{"formula": "pristine W(110) against hydroxylated m-ZrO2(-111) carrying 4.5 μ-OH per nm²", "case": "initial uptake of tetrakis(dimethylamido)hafnium with no inhibitor, precursor pressure of 10 Pa", "xc": "transition-state theory on optB88-vdW//r²SCAN+rVV10 (no better than guessing on published processes)", "remark": "r2SCAN+rVV10 missed its lab check on sticking probabilities; first steps on ideal surfaces, not a film's selectivity; this approach missed its lab check on selectivity; uptake on W(110) may be too high; uptake on ZrO2 may be too high", "orders of magnitude by which uptake on W(110) is faster than on ZrO2 at 150 °C": 0.0, "orders of magnitude by which uptake on W(110) is faster than on ZrO2 at 250 °C": 0.0, "orders of magnitude by which uptake on W(110) is faster than on ZrO2 at 350 °C": 0.0}